MgAuF₅ (P-1) / DFT (r2SCAN) (remark: doubtful) / hole mass (harmonic mean over directions) 3.129 m_e
BaS (P6₃/mmc) / PET-OMAD-S (machine-learned potential) / elastic constant C44 24.74 GPa / Poisson's ratio (Hill average) 0.284 / longitudinal speed of sound in a polycrystal 3.942 km/s / transverse speed of sound in a polycrystal 2.163 km/s / elastic Debye temperature 227.8 K
Sr2Au3Ag4 (Fmmm) / HSE12 / computed band gap 0.00 eV
Mg₂Cu₂BiSb (P-4m2) / DFT (r2SCAN) / volume 20.6 Å³ per atom